Bi1 Fe2 Ga1 O6 (space group C2/c) by r2SCAN+U => Ga 4s electron count per atom (filled states) 0.5, barycentre of the filled part of the Ga 4s band referenced to the valence band edge Ev -5.90 eV, Ga 4p electron count per atom (filled states) 0.7, barycentre of the filled part of the Ga 4p band referenced to the valence band edge Ev -3.87 eV, O 2p electron count per atom (filled states) 5.1, barycentre of the filled part of the O 2p band referenced to the valence band edge Ev -2.80 eV
Ag2 Bi1 Br6 Rb1 (space group R3) by r2SCAN+rVV10 => Bi 6p electron count per atom (filled states) 2.0, Br 4p electron count per atom (filled states) 5.5, barycentre of the filled part of the Br 4p band referenced to the valence band edge Ev -2.52 eV